First-principles data

compound, space group, case, method, atomic volume [Å³/atom]
V5Pd, Cmmm, -1.5% uniaxial strain along [001], SevenNet-l3i5 (machine-learned potential), 13.8
monoclinic P₂SiTi, Pm, -, PBEsol, 14.6